According to r2SCAN+U, a (11-20)-oriented surface of LiNbO3-type NiTiO₃ (outermost layer O, subsurface O and O) has an isotropic part of the surface stress tensor (positive for tension) of 4.1 N/m.
At the r2SCAN+rVV10 level, a (001)-oriented surface of LaSeCl (space group Pnma) (outermost layer Se, subsurface La) shows an isotropic part of the surface stress tensor (positive for tension) of -0.3 N/m.
At the r2SCAN meta-GGA level, a (111)-oriented surface of LaIn₃ (space group Pm-3m) (outermost layer LaIn₃, subsurface LaIn₃) shows an isotropic part of the surface stress tensor (positive for tension) of 0.8 N/m.
At the r2SCAN+rVV10 level, a (100)-oriented surface of Cd₂Sn₂Sb₃As (space group C2) (outermost layer half a plane of Sb, subsurface CdSn) shows an isotropic part of the surface stress tensor (positive for tension) of 0.9 N/m.
At the r2SCAN meta-GGA level, the (110) surface of NiAsS (space group P213) (ending in S over Ni2AsS) shows an isotropic part of the surface stress tensor (positive for tension) of 0.8 N/m.
According to r2SCAN meta-GGA, a (100)-oriented surface of NdCoGe₃ (space group I4mm) (outermost layer NdCoGe₃, subsurface NdCoGe₃) has an isotropic part of the surface stress tensor (positive for tension) of 2.4 N/m.
At the r2SCAN+rVV10 level, a (010)-oriented surface of Ag₂CrTe₄ (space group Imma) (outermost layer half a plane of Ag, subsurface Te) shows an isotropic part of the surface stress tensor (positive for tension) of -0.1 N/m.
At the r2SCAN meta-GGA level, a (110)-oriented surface of MgRu₂Ga₂ (space group P4/mbm) (outermost layer half a plane of Mg, subsurface Ru) shows an isotropic part of the surface stress tensor (positive for tension) of 1.4 N/m.
At the r2SCAN+rVV10 level, a (010)-oriented surface of NbS₂Cl₂ (space group C2/m) (outermost layer 2 Cl, subsurface Nb) shows an isotropic part of the surface stress tensor (positive for tension) of 0.1 N/m.
According to r2SCAN meta-GGA, the (100) surface of YRh4B4 (space group P42/nmc) (ending in B over half a plane of Rh and YRh2B2) has an isotropic part of the surface stress tensor (positive for tension) of 1.4 N/m.
At the r2SCAN+rVV10 level, the (101) surface of TlSe-type InGaTe2 (space group I4/mcm) (ending in Te over InGa) shows an isotropic part of the surface stress tensor (positive for tension) of -0.2 N/m.
At the r2SCAN meta-GGA level, a (10-10)-oriented surface of PuGa₂ (space group P6/mmm) (outermost layer Ga, subsurface Pu) shows an isotropic part of the surface stress tensor (positive for tension) of 1.7 N/m.
At the r2SCAN meta-GGA level, a (111)-oriented surface of rock-salt HoSe (outermost layer half a plane of Se, subsurface Ho) shows an isotropic part of the surface stress tensor (positive for tension) of 1.5 N/m.
At the r2SCAN meta-GGA level, a (10-10)-oriented surface of Ca₉Ge₃N₂ (space group P-3m1) (outermost layer half a plane of CaGe, subsurface 2 Ca) shows an isotropic part of the surface stress tensor (positive for tension) of 0.0 N/m.
At the r2SCAN meta-GGA level, a (10-10)-oriented surface of Y₇Rh₃ (space group P6₃mc) (outermost layer Y, subsurface 2 Y) shows an isotropic part of the surface stress tensor (positive for tension) of 0.4 N/m.
At the r2SCAN meta-GGA level, a (001)-oriented surface of NbPdSi (space group Pnma) (outermost layer Pd, subsurface Si) shows an isotropic part of the surface stress tensor (positive for tension) of 2.6 N/m.
According to r2SCAN+rVV10, a (10-10)-oriented surface of TlCrTe₂ (space group P-3m1) (outermost layer Te, subsurface TlCr) has an isotropic part of the surface stress tensor (positive for tension) of 0.4 N/m.
According to r2SCAN meta-GGA, a (103)-oriented surface of Fe₃AlSi₂ (space group P4/mmm) (outermost layer Fe₃AlSi₂, subsurface Fe₃AlSi₂) has an isotropic part of the surface stress tensor (positive for tension) of 3.4 N/m.
According to r2SCAN meta-GGA, a (111)-oriented surface of Heusler Ru₂MnGa (outermost layer half a plane of Ga, subsurface Ru) has an isotropic part of the surface stress tensor (positive for tension) of 1.3 N/m.
At the r2SCAN meta-GGA level, a (101)-oriented surface of Sc₂Co (space group I4/mcm) (outermost layer half a plane of Co, subsurface Sc) shows an isotropic part of the surface stress tensor (positive for tension) of 1.3 N/m.
According to r2SCAN meta-GGA, a (111)-oriented surface of CaScS₂F (space group P4/nmm) (outermost layer Ca, subsurface S) has an isotropic part of the surface stress tensor (positive for tension) of 0.9 N/m.
At the r2SCAN meta-GGA level, a (21-34)-oriented surface of La₆SbO₁₂ (space group R-3) (outermost layer 2 O, subsurface La₆SbO₈) shows an isotropic part of the surface stress tensor (positive for tension) of 0.6 N/m.
According to r2SCAN meta-GGA, a (100)-oriented surface of TbCu₄Au (space group F-43m) (outermost layer half a plane of Au, subsurface 2 Cu) has an isotropic part of the surface stress tensor (positive for tension) of 0.8 N/m.
At the r2SCAN meta-GGA level, a (0001)-oriented surface of FeTi₃S₆ (space group P-31c) (outermost layer half a plane of Ti, subsurface 3 S) shows an isotropic part of the surface stress tensor (positive for tension) of -0.2 N/m.